Compound; Case; Functional; Remark; Result
a-SiO2 in the dried state (surface concentration of free OH: 1.4/nm²) with Si sites that are strained and exposed; reaction BCl3 → BCl2* + Cl* (opening one of the surface's Si-O bonds), 1.45 nm² cell, gas at 10 Pa; transition-state theory on r2SCAN+rVV10; "this method missed its lab check on sticking probabilities; one patch of a glass that a learned potential made; the product can fall back, so it assumes a further step that takes 1 s; the slab has a lower form"; "log10 of the net rate per site in s⁻¹, ignoring competing reactions (150 °C) 3.4; log10 of the net rate per site in s⁻¹, ignoring competing reactions (250 °C) 2.8; log10 of the net rate per site in s⁻¹, ignoring competing reactions (350 °C) 1.4; log10 of the net rate per site in s⁻¹, ignoring competing reactions (450 °C) -0.5"
Mo native oxide, modeled as a-MoO3 with 4.1 OH/nm²; reaction OH* + Hacac → acac* + H2O (Hacac = acetylacetone (enol)), 1.46 nm² cell, gas at 10 Pa; transition-state theory on rev-vdW-DF2//r2SCAN+rVV10; "this method missed its lab check on sticking probabilities; a structure isn't fully relaxed; an upper limit; one patch of a glass that a learned potential made"; "log10 of the net rate per site in s⁻¹, ignoring competing reactions (150 °C) 3.0; log10 of the net rate per site in s⁻¹, ignoring competing reactions (250 °C) 2.3; log10 of the net rate per site in s⁻¹, ignoring competing reactions (350 °C) 1.8; log10 of the net rate per site in s⁻¹, ignoring competing reactions (450 °C) 1.4"
a-Al2O3 with an OH site density of 7.2 sites/nm²; reaction HCOOH → O2CH* + H* (by O-H scission), 1.11 nm² cell, gas at 10 Pa; transition-state theory on rev-vdW-DF2//r2SCAN+rVV10; "this method missed its lab check on sticking probabilities; includes a surface proton's move; one patch of a glass that a learned potential made; the product can fall back, so it assumes a further step that takes 1 s; the slab has a lower form; with estimated vibrations"; "log10 of the net rate per site in s⁻¹, ignoring competing reactions (150 °C) 1.1; log10 of the net rate per site in s⁻¹, ignoring competing reactions (250 °C) -1.5; log10 of the net rate per site in s⁻¹, ignoring competing reactions (350 °C) -3.4; log10 of the net rate per site in s⁻¹, ignoring competing reactions (450 °C) -4.8"
a-HfO2 with an OH site density of 6.7 sites/nm²; "reaction [I]* + HfCl4 → Cl* + [I]HfCl3 at a full inhibitor layer of iodoethane (bound by EtI → C2H5* + I*; 1.7 per nm²), 1.19 nm² cell, gas at 10 Pa"; transition-state theory on rev-vdW-DF2//r2SCAN+rVV10; "not checked against measurements; no saddle was found; one patch of a glass that a learned potential made; the adsorbed product is only the whole precursor, with a bridging ligand; the products lie above the transition state; with estimated vibrations"; "log10 of the net rate per site in s⁻¹, ignoring competing reactions (150 °C) -11.8; log10 of the net rate per site in s⁻¹, ignoring competing reactions (250 °C) -6.9; log10 of the net rate per site in s⁻¹, ignoring competing reactions (350 °C) -5.0"
a-WO3 with 4.1 OH/nm² (W native oxide model); reaction O-H* + MoCp2H2 → O-MoH(C5H5)2* + H2 (MoCp2H2 = bis(cyclopentadienyl)dihydridomolybdenum), 1.46 nm² cell, gas at 10 Pa; transition-state theory on HSE06-D3(BJ)//r2SCAN+rVV10; "r2SCAN+rVV10 missed its lab check on sticking probabilities; an upper limit; from a constrained structure, not a true saddle; its electronic state is in doubt; one patch of a glass that a learned potential made; with estimated vibrations"; "log10 of the net rate per site in s⁻¹, ignoring competing reactions (150 °C) -19.3; log10 of the net rate per site in s⁻¹, ignoring competing reactions (250 °C) -14.8; log10 of the net rate per site in s⁻¹, ignoring competing reactions (350 °C) -12.6; log10 of the net rate per site in s⁻¹, ignoring competing reactions (450 °C) -11.0"
W(110) (clean surface); "reaction HfCl4 → HfCl3* + Cl* at a full inhibitor layer of 1,3-dimethylimidazol-2-ylidene (bound by IMe → C5H7N2* + ½ H2; 3.4 per nm²), less one molecule per cell,, 1.48 nm² cell, gas at 10 Pa"; transition-state theory on r2SCAN+rVV10; "not checked against measurements; with estimated vibrations"; "log10 of the net rate per site in s⁻¹, ignoring competing reactions (150 °C) 4.2; log10 of the net rate per site in s⁻¹, ignoring competing reactions (250 °C) 4.1; log10 of the net rate per site in s⁻¹, ignoring competing reactions (350 °C) 4.1"
Cu(111) (clean surface); "reaction Hf(NMe2)4 → Hf(NMe2)3* + NMe2* (Hf(NMe2)4 = tetrakis(dimethylamido)hafnium) at a full inhibitor layer of methanesulfonic acid (bound by MeSO3H → CH3SO3* + ½ H2; 5.4 per nm²), 1.48 nm² cell, gas at 10 Pa"; transition-state theory on rev-vdW-DF2//r2SCAN+rVV10; "not checked against measurements; a by-product's leaving isn't counted; a lower path may exist; other bonds change too; the inhibitors move aside, over an unknown barrier; the product can fall back, so it assumes a further step that takes 1 s; the reference layer relaxed to a lower form; with estimated vibrations"; "log10 of the net rate per site in s⁻¹, ignoring competing reactions (150 °C) -24.7; log10 of the net rate per site in s⁻¹, ignoring competing reactions (250 °C) -23.4; log10 of the net rate per site in s⁻¹, ignoring competing reactions (350 °C) -22.6"
amorphous Si2N2O with 1.7 NH2, 3.4 OH and 3.4 NH per nm²; reaction PH3 → PH2* + H* (with the H going to the surface's N or O, opening one of the surface's Si-N bonds), 1.18 nm² cell, gas at 10 Pa; transition-state theory on HSE06-D3(BJ)//r2SCAN+rVV10; "r2SCAN+rVV10 missed its lab check on sticking probabilities; its edge-sharing tetrahedra may be unusually reactive; one patch of a glass that a learned potential made; the product can fall back, so it assumes a further step that takes 1 s; the slab has a lower form"; "log10 of the net rate per site in s⁻¹, ignoring competing reactions (150 °C) -17.5; log10 of the net rate per site in s⁻¹, ignoring competing reactions (250 °C) -14.3; log10 of the net rate per site in s⁻¹, ignoring competing reactions (350 °C) -13.6; log10 of the net rate per site in s⁻¹, ignoring competing reactions (450 °C) -13.3"
a-TiO2 with an OH site density of 4.1 sites/nm²; "reaction [C6H6N]* + MoCl5 → Cl* + [C6H6N]MoCl4 at a full inhibitor layer of aniline (bound by aniline + OH* → C6H6N* + H2O; 2.7 per nm²), less one molecule per cell,, 1.46 nm² cell, gas at 10 Pa"; transition-state theory on r2SCAN+rVV10; "not checked against measurements; from a constrained structure, not a true saddle; in the adsorbed product the ligand only bridges to the surface; one patch of a glass that a learned potential made; the products lie above the transition state; the separated products may be too high; with estimated vibrations"; "log10 of the net rate per site in s⁻¹, ignoring competing reactions (250 °C) 4.1; log10 of the net rate per site in s⁻¹, ignoring competing reactions (400 °C) 4.1; log10 of the net rate per site in s⁻¹, ignoring competing reactions (550 °C) 4.0"
hydroxylated monoclinic ZrO2(-111), with 4.5 bridging OH per nm²; "reaction MoCl5 → MoCl4* + Cl* at a full inhibitor layer of acetic acid (bound by AcOH + OH* → C2H3O2* + H2O; 4.5 per nm²), less one molecule per cell,, 1.33 nm² cell, gas at 10 Pa"; transition-state theory on rev-vdW-DF2//r2SCAN+rVV10; "not checked against measurements; a higher saddle may lie on the way; an unconfirmed saddle; the product can fall back, so it assumes a further step that takes 1 s; with estimated vibrations"; "log10 of the net rate per site in s⁻¹, ignoring competing reactions (250 °C) -9.9; log10 of the net rate per site in s⁻¹, ignoring competing reactions (400 °C) -10.8; log10 of the net rate per site in s⁻¹, ignoring competing reactions (550 °C) -11.4"
(0001)-oriented Ru with a (2×2) superstructure of hcp-bound O (one O per four surface Ru atoms); reaction SiMe3(NMe2) → SiMe3* + NMe2* (SiMe3(NMe2) = (dimethylamino)trimethylsilane), 1.01 nm² cell, gas at 10 Pa; transition-state theory on optB88-vdW//r2SCAN+rVV10; "r2SCAN+rVV10 missed its lab check on sticking probabilities; a higher saddle may lie on the way; with estimated vibrations"; "log10 of the net rate per site in s⁻¹, ignoring competing reactions (150 °C) 0.9; log10 of the net rate per site in s⁻¹, ignoring competing reactions (250 °C) 0.1; log10 of the net rate per site in s⁻¹, ignoring competing reactions (350 °C) -0.4; log10 of the net rate per site in s⁻¹, ignoring competing reactions (450 °C) -1.0"
(2×1)-reconstructed Si0.5Ge0.5(100) with each dimer atom capped by one H; reaction Si-H* + BCl3 → Si-Cl* + BHCl2, 1.22 nm² cell, gas at 10 Pa; transition-state theory on optB88-vdW//r2SCAN+rVV10; "r2SCAN+rVV10 missed its lab check on sticking probabilities; one random arrangement of the alloy; with estimated vibrations"; "log10 of the net rate per site in s⁻¹, ignoring competing reactions (150 °C) -2.8; log10 of the net rate per site in s⁻¹, ignoring competing reactions (250 °C) -2.2; log10 of the net rate per site in s⁻¹, ignoring competing reactions (350 °C) -1.8; log10 of the net rate per site in s⁻¹, ignoring competing reactions (450 °C) -1.5"
Cu2O(100) with 5.6 bridging OH per 100 Å² (model for the native oxide on copper); reaction O-H* + Ru(EtCp)(dmpd) → O-Ru(dmpd)* + EtCpH (Ru(EtCp)(dmpd) = (2,4-dimethylpentadienyl)(ethylcyclopentadienyl)ruthenium), 1.43 nm² cell, gas at 10 Pa; transition-state theory on r2SCAN+rVV10; "this method missed its lab check on sticking probabilities; a higher saddle may lie on the way; an upper limit; crowded by its periodic images; with estimated vibrations"; "log10 of the net rate per site in s⁻¹, ignoring competing reactions (150 °C) -11.4; log10 of the net rate per site in s⁻¹, ignoring competing reactions (250 °C) -9.2; log10 of the net rate per site in s⁻¹, ignoring competing reactions (350 °C) -7.7; log10 of the net rate per site in s⁻¹, ignoring competing reactions (450 °C) -6.7"
amorphous Si3N4 with 4.3 NH2 and 4.3 NH per nm²; "reaction [C7H5O2]* + MoCl5 → Cl* + [C7H5O2]MoCl4 at a full inhibitor layer of benzoic acid (bound by PhCOOH + NH2* → C7H5O2* + NH3; 4.3 per nm²), 1.16 nm² cell, gas at 10 Pa"; transition-state theory on optB88-vdW//r2SCAN+rVV10; "not checked against measurements; from a constrained structure, not a true saddle; its edge-sharing tetrahedra may be unusually reactive; one patch of a glass that a learned potential made; the final products' energy is unknown; the slab has a lower form; with estimated vibrations"; "log10 of the net rate per site in s⁻¹, ignoring competing reactions (250 °C) -36.0; log10 of the net rate per site in s⁻¹, ignoring competing reactions (400 °C) -28.4; log10 of the net rate per site in s⁻¹, ignoring competing reactions (550 °C) -23.6"
clean TiN(100); "reaction [C2H5O]* + Ru(dmbd)(CO)3 → [C2H5O]Ru(dmbd)(CO)2* + CO (Ru(dmbd)(CO)3 = tricarbonyl(2,3-dimethylbutadiene)ruthenium) at a full inhibitor layer of ethanol (bound by EtOH → C2H5O* + ½ H2; 6.7 per nm²), less one molecule per cell,, 1.78 nm² cell, gas at 10 Pa"; transition-state theory on rev-vdW-DF2//r2SCAN+rVV10; "not checked against measurements; a higher saddle may lie on the way; an unconfirmed saddle; its electronic state is in doubt; with estimated vibrations"; "log10 of the net rate per site in s⁻¹, ignoring competing reactions (150 °C) -31.9; log10 of the net rate per site in s⁻¹, ignoring competing reactions (250 °C) -26.5; log10 of the net rate per site in s⁻¹, ignoring competing reactions (350 °C) -22.8"
Mo(110) (clean surface); "reaction [C4H9O3P]H* + Mo(NtBu)2(NMe2)2 → [C4H9O3P]Mo(NtBu)2(NMe2)* + HNMe2 (Mo(NtBu)2(NMe2)2 = bis(tert-butylimido)bis(dimethylamido)molybdenum) at a full inhibitor layer of butylphosphonic acid (bound by BuPO3H2 → PC4H10O3* + ½ H2; 5.9 per nm²), less one molecule per cell,, 1.54 nm² cell, gas at 10 Pa"; transition-state theory on r2SCAN+rVV10; "not checked against measurements; from a constrained structure, not a true saddle; the final products' energy is unknown; the reference layer relaxed to a lower form; with estimated vibrations"; "log10 of the net rate per site in s⁻¹, ignoring competing reactions (150 °C) -52.7; log10 of the net rate per site in s⁻¹, ignoring competing reactions (250 °C) -43.8; log10 of the net rate per site in s⁻¹, ignoring competing reactions (350 °C) -37.8"
amorphous Ta2O5 with 4.7 OH per nm²; reaction Ru(EtCp)(dmpd) → Ru(EtCp)* + dmpd* (Ru(EtCp)(dmpd) = (2,4-dimethylpentadienyl)(ethylcyclopentadienyl)ruthenium), 1.27 nm² cell, gas at 10 Pa; transition-state theory on r2SCAN+rVV10; "this method missed its lab check on sticking probabilities; a lower path may exist; one patch of a glass that a learned potential made; the product can fall back, so it assumes a further step that takes 1 s; the slab has a lower form; with estimated vibrations"; "log10 of the net rate per site in s⁻¹, ignoring competing reactions (150 °C) -31.8; log10 of the net rate per site in s⁻¹, ignoring competing reactions (250 °C) -27.2; log10 of the net rate per site in s⁻¹, ignoring competing reactions (350 °C) -25.1; log10 of the net rate per site in s⁻¹, ignoring competing reactions (450 °C) -23.5"